gaseous Co(mmp)3, mmp: 1-methoxy-2-methyl-2-propoxo / PBE0-D3(BJ) (remark: a ground state's spin is unsure) / energy of the triplet relative to the quintet: 22.0 kJ/mol / energy of the broken-symmetry singlet relative to the quintet: 62.9 kJ/mol